Formula; Space group; Method; Remark; Mixing energy relative to AuSb₂F₁₂ and AuBi₂F₁₂ in the P1̄ structure [meV/atom]
AuBiSbF₁₂; #1; SevenNet-0 (machine-learned potential); doubtful: it includes the strain energy of another functional's geometry; 16.55